Computed values

- LuNiF5 in C2/c: DFT-r2SCAN (remark: doubtful) harmonic average of the effective mass of holes over crystal directions 7.820 m_e
- scheelite-type barium tungsten oxide in I4_1/a, shear strain of +2.25% between the [001] and [110] directions: DFT-PBEsol (remark: doubtful) harmonic average of the effective mass of holes over crystal directions 2.847 m_e
- carbon ditelluride in P4_2/mnm: r2SCAN-L harmonic average of the effective mass of holes over crystal directions 0.769 m_e
- As2CsMg4Sb in P4/mmm, +2% (100) biaxial strain, out-of-plane dimension fixed: DFT-r2SCAN (remark: doubtful: two programs disagree under PBEsol) harmonic average of the effective mass of holes over crystal directions 0.430 m_e
- BiCa2InS5 in Cmc2_1: DFT-PBEsol harmonic average of the effective mass of holes over crystal directions 0.620 m_e
- NiSSi in Pca2_1: DFT-PBEsol harmonic average of the effective mass of holes over crystal directions 0.396 m_e
- Tl2PdF3Br in Amm2, +2.25% shear strain between [001] and [100]: DFT-PBEsol harmonic average of the effective mass of holes over crystal directions 0.866 m_e, E(ε) − E(0) 0.265 meV per atom, tangential stress 0.145 GPa
- C14H8S2 in P2_1/c: DFT (LDA) harmonic average of the effective mass of holes over crystal directions 2.789 m_e
- I2SSr2 in R-3m: BEEF-vdW harmonic average of the effective mass of holes over crystal directions 0.881 m_e, G_Hill 7.60 GPa, Young's modulus E in the Hill approximation 19.38 GPa, c11 38.08 GPa, c12 10.02 GPa
- eriochalcite (Cl2CuH4O2), P = 2.5 GPa: LDA+U harmonic average of the effective mass of holes over crystal directions 1.011 m_e, highest spin magnetic moment among all atomic sites 0.626 μ_B
- CFN in Imm2, P = 3 GPa: DFT (LDA) harmonic average of the effective mass of holes over crystal directions 2.162 m_e
- cubic perovskite strontium metasilicate, -0.5% equibiaxial strain in (001): TASK (remark: doubtful) harmonic average of the effective mass of holes over crystal directions 0.863 m_e
- Cd5OS4 in I-4m2: mTASK harmonic average of the effective mass of holes over crystal directions 0.492 m_e
- C3H5I5NNb in Pna2_1: r2SCAN+rVV10 harmonic average of the effective mass of holes over crystal directions 3.337 m_e
- AsRbS3 in Immm, lattice fixed to that of CsAsS3: DFT-PBEsol harmonic average of the effective mass of holes over crystal directions 1.062 m_e
- Cd3MgSeTe3 in R3m: DFT-PBEsol harmonic average of the effective mass of holes over crystal directions 0.195 m_e
- Cs3AlF6 in I4/mmm: TASK harmonic average of the effective mass of holes over crystal directions 4.255 m_e
- GeHfO6Sn2 in R3: TM harmonic average of the effective mass of holes over crystal directions 0.482 m_e
- MgO4Sn3 in P4mm, P = 2 GPa: rev-vdW-DF2 harmonic average of the effective mass of holes over crystal directions 1.123 m_e
- CSe2 in P42/mnm: optPBE-vdW (remark: doubtful) harmonic average of the effective mass of holes over crystal directions 1.925 m_e
- C3H5N3O8 in Cmc2_1, P = 8 GPa: rVV10 harmonic average of the effective mass of holes over crystal directions 3.802 m_e
- C9H6AuClN3PS3 in P-1, at 2 GPa: r2SCAN+D4 harmonic average of the effective mass of holes over crystal directions 1.593 m_e
- AlLiS4Si in I-4: DFT-PBEsol (remark: doubtful) harmonic average of the effective mass of holes over crystal directions 1.479 m_e
- Ge4Si3 in C2/m, P = 4 GPa: DFT-PBEsol harmonic average of the effective mass of holes over crystal directions 0.149 m_e